First-principles data

crystal	space group	case	method	result	measured
Mg5S4Te	I-4m2, #119	-	hybrid DFT (HSE06)	lowest Γ-point phonon frequency excluding acoustic modes (imaginary reported as negative) 53.67 cm⁻¹	-
HgZn4S3Se2	R3m, #160	-	DFT (r2SCAN)	lowest Γ-point phonon frequency excluding acoustic modes (imaginary reported as negative) 22.40 cm⁻¹	-
In3Ga3P4As2	P3m1, #156	-	DFT (r2SCAN)	lowest Γ-point phonon frequency excluding acoustic modes (imaginary reported as negative) 35.06 cm⁻¹; directionally averaged lattice thermal conductivity κ_L at 300 K 19.31 W/m-K; κ_L (⊥ c, 300 K) 22.84 W/m-K; lattice thermal conductivity (κ_xx + κ_yy + κ_zz)/3 at 300 K with one isotope per element 19.52 W/m-K	-
BaAg2SnS2Se2	C2, #5	ε_biax = +1% in the (001) plane	DFT-PBEsol	lowest Γ-point phonon frequency excluding acoustic modes (imaginary reported as negative) 34.09 cm⁻¹	-
8H-carborundum	-	under uniaxial strain of +3% in the [1-100] direction	DFT (r2SCAN)	lowest Γ-point phonon frequency excluding acoustic modes (imaginary reported as negative) 113.1 cm⁻¹; mean clamped-ion dielectric constant 6.665; zero-frequency electronic refractive index (directional average) 2.582	unstrained SiC (zincblende, F-43m): electronic permittivity 6.48; unstrained SiC (β (cubic)): refractive index 2.63 (at 671 nm, approximate)
La2RuGe	Amm2, #38	-	hybrid DFT (HSE06)	lowest Γ-point phonon frequency excluding acoustic modes (imaginary reported as negative) 64.07 cm⁻¹	-
CaGeCl4	C2/m	-	DFT (LDA)	lowest Γ-point phonon frequency excluding acoustic modes (imaginary reported as negative) 45.47 cm⁻¹	-
GaAlB2N4	R3m	at 3 GPa	DFT (r2SCAN)	lowest Γ-point phonon frequency excluding acoustic modes (imaginary reported as negative) 135.7 cm⁻¹; directionally averaged lattice thermal conductivity κ_L at 300 K 26.64 W/m-K; κ_L (⊥ c, 300 K) 30.75 W/m-K; lattice thermal conductivity (κ_xx + κ_yy + κ_zz)/3 at 300 K with one isotope per element 27.46 W/m-K	-